## surface reaction SiC(a) → C(a) + Si(a) on the Ru(0001) facet
harmonic transition-state theory on optB88-vdW//rev-vdW-DF2 results
remark: the same calculation in rev-vdW-DF2 missed its lab check on barriers
log10 of the forward rate constant in s⁻¹ (200 °C): 8.9
log10 of the forward rate constant in s⁻¹ (300 °C): 9.5
log10 of the forward rate constant in s⁻¹ (400 °C): 10.0
log10 of the backward rate constant in s⁻¹ (300 °C, per site at unit coverages): 7.1

## the reaction SiCl3I* → SiCl2I* + Cl* on Si-terminated C54-TiSi2(111)
harmonic transition-state theory on rev-vdW-DF2 results
remark: this method missed its lab check on barriers
log10 of the forward rate constant in s⁻¹ (200 °C): 7.4
log10 of the forward rate constant in s⁻¹ (300 °C): 8.3
log10 of the forward rate constant in s⁻¹ (400 °C): 8.9
log10 of the backward rate constant in s⁻¹ (300 °C, per site at unit coverages): 0.2
log10 of the reaction probability per collision from the gas (300 °C): -4.8

## MoO(OH)I2* + H* → MoOI2* + H2O* on Mo(110)
harmonic transition-state theory on optB88-vdW//rev-vdW-DF2 results
remark: the same calculation in rev-vdW-DF2 missed its lab check on barriers; only an estimate, as no saddle converged; further bonds break past the saddle
log10 of the forward rate constant in s⁻¹ (200 °C, per site at unit coverages): -2.5
log10 of the forward rate constant in s⁻¹ (300 °C, per site at unit coverages): 0.3
log10 of the forward rate constant in s⁻¹ (400 °C, per site at unit coverages): 2.2
log10 of the backward rate constant in s⁻¹ (300 °C, per site at unit coverages): 10.5

## formation of Ta(HF)(NH)F4* from Ta(NH2)F5* on the N-terminated (10-11) facet of ε-phase TaN
harmonic transition-state theory on r²SCAN+rVV10//rev-vdW-DF2 results
remark: the same calculation in rev-vdW-DF2 missed its lab check on barriers; a bond is so stretched that an adsorbate may be little more than its pieces; the barrier may be far too high, as the path may not begin at the reactant's lowest pose; only an estimate, as no saddle converged
log10 of the forward rate constant in s⁻¹ (200 °C): -1.1
log10 of the forward rate constant in s⁻¹ (300 °C): 1.4
log10 of the forward rate constant in s⁻¹ (400 °C): 3.1
log10 of the backward rate constant in s⁻¹ (300 °C): 6.2

## the reaction Zr(CH3)* → Zr(CH2)* + H* on Si-terminated ZrSi2(021) (axes c < a < b)
harmonic transition-state theory on rev-vdW-DF2 results
remark: this method missed its lab check on barriers; the barrier may be too low, as DFT didn't follow the whole path
log10 of the forward rate constant in s⁻¹ (200 °C): 1.3
log10 of the forward rate constant in s⁻¹ (300 °C): 3.0
log10 of the forward rate constant in s⁻¹ (400 °C): 4.2
log10 of the backward rate constant in s⁻¹ (300 °C, per site at unit coverages): 3.1

## reaction Ru(PF3)* → Ru* + PF3* on Ru/Si-terminated CsCl-type RuSi(110)
harmonic transition-state theory on optB88-vdW//rev-vdW-DF2 results
remark: the same calculation in rev-vdW-DF2 missed its lab check on barriers; the saddle has no imaginary mode on a rigid slab; the surface itself rearranges; an earlier saddle may be higher
log10 of the forward rate constant in s⁻¹ (200 °C): 2.2
log10 of the forward rate constant in s⁻¹ (300 °C): 3.9
log10 of the forward rate constant in s⁻¹ (400 °C): 5.1
log10 of the backward rate constant in s⁻¹ (300 °C, per site at unit coverages): 5.2

## H abstraction from adsorbed SiHOC(CF3)(CHC(CF3)(O)), giving SiOC(CF3)(CHC(CF3)(O))* + H*, on Rh(111)
harmonic transition-state theory on optB88-vdW//rev-vdW-DF2 results
remark: the same calculation in rev-vdW-DF2 missed its lab check on barriers
log10 of the forward rate constant in s⁻¹ (200 °C): 11.2
log10 of the forward rate constant in s⁻¹ (300 °C): 11.6
log10 of the forward rate constant in s⁻¹ (400 °C): 11.8
log10 of the backward rate constant in s⁻¹ (300 °C, per site at unit coverages): 10.3

## conversion of the ring species cyclo[C(CH2CH3)CH2CH2CH2CH2]* to cyclo[C(CH2CH3)CH2CH2CH2CH]* with release of H* onto Al/Ir-terminated IrAl(110)
harmonic transition-state theory on rev-vdW-DF2 results
remark: this method missed its lab check on barriers
log10 of the forward rate constant in s⁻¹ (200 °C): 8.7
log10 of the forward rate constant in s⁻¹ (300 °C): 9.5
log10 of the forward rate constant in s⁻¹ (400 °C): 10.0
log10 of the backward rate constant in s⁻¹ (300 °C, per site at unit coverages): 1.0

## reaction W(CH3NCH2)(N(CH3)2)* → W(N(CH3)2)* + CH3NCH2* on Si-terminated tetragonal WSi2(112)
harmonic transition-state theory on RPBE//rev-vdW-DF2 results
remark: a much lower path may exist; an earlier saddle may be higher
log10 of the forward rate constant in s⁻¹ (200 °C): 3.3
log10 of the forward rate constant in s⁻¹ (300 °C): 5.2
log10 of the forward rate constant in s⁻¹ (400 °C): 6.6

## H loss from SiHOCH(CH2N(CH3)2)(CH3)* to give SiOCH(CH2N(CH3)2)(CH3)* + H* on the Ni(111) facet
harmonic transition-state theory on RPBE//rev-vdW-DF2 results
log10 of the forward rate constant in s⁻¹ (200 °C): 13.0
log10 of the forward rate constant in s⁻¹ (300 °C): 13.0
log10 of the forward rate constant in s⁻¹ (400 °C): 13.1
log10 of the backward rate constant in s⁻¹ (300 °C, per site at unit coverages): 9.9

## reaction Al(EtCp)Cl* → Al(EtCp)* + Cl* on Al-terminated RuAl(100)
harmonic transition-state theory on optB88-vdW//rev-vdW-DF2 results
remark: the same calculation in rev-vdW-DF2 missed its lab check on barriers
log10 of the forward rate constant in s⁻¹ (200 °C): 9.0
log10 of the forward rate constant in s⁻¹ (300 °C): 9.7
log10 of the forward rate constant in s⁻¹ (400 °C): 10.1

## Cl atom transfer from adsorbed SiBrCl to the Si-terminated TaSi2(10-12) surface, leaving SiBr*
harmonic transition-state theory on r²SCAN+rVV10//rev-vdW-DF2 results
remark: the same calculation in rev-vdW-DF2 missed its lab check on barriers; the saddle is mainly another motion than the bond's breaking
log10 of the forward rate constant in s⁻¹ (200 °C): 9.3
log10 of the forward rate constant in s⁻¹ (300 °C): 9.8
log10 of the forward rate constant in s⁻¹ (400 °C): 10.1
log10 of the backward rate constant in s⁻¹ (300 °C, per site at unit coverages): 2.7

## elementary step CCHCHCHCC* → CCHCHCHC* + C* on Al3Sc(111) with mixed Al/Sc termination
harmonic transition-state theory on r²SCAN+rVV10//rev-vdW-DF2 results
remark: the same calculation in rev-vdW-DF2 missed its lab check on barriers
log10 of the forward rate constant in s⁻¹ (200 °C): 6.9
log10 of the forward rate constant in s⁻¹ (300 °C): 7.9
log10 of the forward rate constant in s⁻¹ (400 °C): 8.7

## the reaction CCHCH2CCCHC* → CHCCCH2CHC* + C* on Ir(111)
harmonic transition-state theory on optB88-vdW//rev-vdW-DF2 results
remark: the same calculation in rev-vdW-DF2 missed its lab check on barriers
log10 of the forward rate constant in s⁻¹ (200 °C): -1.4
log10 of the forward rate constant in s⁻¹ (300 °C): 1.1
log10 of the forward rate constant in s⁻¹ (400 °C): 3.0
log10 of the backward rate constant in s⁻¹ (300 °C, per site at unit coverages): 1.7

## elementary step CH3N(CH3)CH2CN(CH3)CH3* → CH3N(CH3)CCH2* + N(CH3)2* on NiAl(110) with mixed Al/Ni termination
harmonic transition-state theory on RPBE//rev-vdW-DF2 results
log10 of the forward rate constant in s⁻¹ (200 °C): 9.2
log10 of the forward rate constant in s⁻¹ (300 °C): 10.1
log10 of the forward rate constant in s⁻¹ (400 °C): 10.8
log10 of the backward rate constant in s⁻¹ (300 °C, per site at unit coverages): 7.2

## scission of CNH* into CN* and H* on γ-TiAl(110) terminated by Al
harmonic transition-state theory on r²SCAN+rVV10//rev-vdW-DF2 results
remark: the same calculation in rev-vdW-DF2 missed its lab check on barriers; the slab's lower magnetic state isn't used
log10 of the forward rate constant in s⁻¹ (200 °C): 4.2
log10 of the forward rate constant in s⁻¹ (300 °C): 5.7
log10 of the forward rate constant in s⁻¹ (400 °C): 6.9
log10 of the backward rate constant in s⁻¹ (300 °C, per site at unit coverages): 1.4